{"formula": "Cr2Cu5Ga3", "sg": "P21/m", "xc": "DFT-r2SCAN", "net spin moment [μ_B/atom]": 0.00}
{"formula": "CoGaTaS₅", "sg": "#156", "xc": "r2SCAN+rVV10", "remark": "the magnetic order is undecided", "net spin moment [μ_B/atom]": 0.08}
{"formula": "Y₃CuAs₂O₂", "sg": "#14", "xc": "r2SCAN+rVV10", "net spin moment [μ_B/atom]": 0.00}
{"formula": "InAl₂As₃", "sg": "#44", "xc": "DFT-HSE06", "net spin moment [μ_B/atom]": 0.00}
{"formula": "RuIrO₃", "sg": "#14", "xc": "DFT-r2SCAN", "net spin moment [μ_B/atom]": 0.00}
{"formula": "TaVO₄", "sg": "#109", "xc": "r2SCAN+U", "net spin moment [μ_B/atom]": 0.33}
{"formula": "In₄WO₅", "sg": "#14", "xc": "r2SCAN+rVV10", "net spin moment [μ_B/atom]": 0.00}
{"formula": "La₂PdSiO₆", "sg": "#15", "xc": "DFT-r2SCAN", "net spin moment [μ_B/atom]": 0.00}